## F8Pb2V in C2/m
r2SCAN+U results
average Bader volume of Pb: 21.1 Å3
average Bader volume of V: 6.5 Å3
average Bader volume of F: 15.4 Å3

## AuPd2Se3 in P-3m1
r2SCAN results
average Bader volume of Pd: 16.3 Å3
average Bader volume of Au: 22.2 Å3
average Bader volume of Se: 21.7 Å3

## MnNpO6Ra2 in Fm-3m
r2SCAN+U results
average Bader volume of Ra: 25.3 Å3
average Bader volume of Mn: 9.5 Å3
average Bader volume of Np: 13.6 Å3
average Bader volume of O: 13.6 Å3

## CrCu5Pt6 in Immm
r2SCAN results
average Bader volume of Cr: 9.2 Å3
average Bader volume of Pt: 17.2 Å3
average Bader volume of Cu: 10.2 Å3

## SrMg2PtAu in I4mm
r2SCAN results
average Bader volume of Sr: 19.5 Å3
average Bader volume of Mg: 7.1 Å3
average Bader volume of Pt: 40.1 Å3
average Bader volume of Au: 39.1 Å3

## Cs2N2O5 in Ima2
r2SCAN results
average Bader volume of Cs: 36.0 Å3
average Bader volume of N: 8.9 Å3
average Bader volume of O: 16.3 Å3

## OSe2Y2 in Pnma
r2SCAN results
average Bader volume of Y: 14.4 Å3
average Bader volume of O: 13.3 Å3
average Bader volume of Se: 34.0 Å3

## EuSeO3 in Pnma
r2SCAN results
average Bader volume of Eu: 18.0 Å3
average Bader volume of Se: 13.4 Å3
average Bader volume of O: 14.3 Å3